MACE-MPA-0 (machine-learned potential) gives TiVO4 (titanium vanadium oxide) in I-4m2 (+0.75% (001) biaxial strain) an energy relative to the unstrained cell of 0.896 meV/atom and a mean in-plane stress, positive in tension of 1.630 GPa.

GGA-PBEsol predicts that Cd2InGa3O8 (cadmium indium gallium oxide) in R-3m has a theoretical smallest direct gap of 1.399 eV.

GGA-PBE gives ZrSiH3 in Cmcm a volume of 9.8 Å³ per atom.

MACE-MPA-0 (machine-learned potential) gives Cs2AuPI6 in P4/mmm a bulk modulus of 17 GPa.

GGA-PBE predicts that ordered Ta0.4Nb0.6C in P-6m2 has an energy of formation of -0.24 eV per atom.

GGA-PBEsol predicts that Mn3FeSi4 (manganese iron silicide) in R3 has a lattice constant a of 6.306 Å, a lattice constant c of 7.691 Å, a density of 6.264 g/cm³, a mean distance to the nearest neighbour of 2.257 Å, a shortest distance from Si to its first shell of neighbours of 2.244 Å and a longest distance from Si to its first shell of neighbours of 2.773 Å.

PET-MAD-S 1.6 (machine-learned potential) gives Pd2Mg3 intermetallic in P-3m1 an energy of formation of -0.54 eV per atom.

PET-OMat-S (machine-learned potential) predicts that PtNiSi2 (platinum nickel silicide) in Pmc21 (-2% (010) biaxial strain) has an energy relative to the unstrained cell of 8.877 meV/atom and a mean in-plane stress, positive in tension of -5.320 GPa.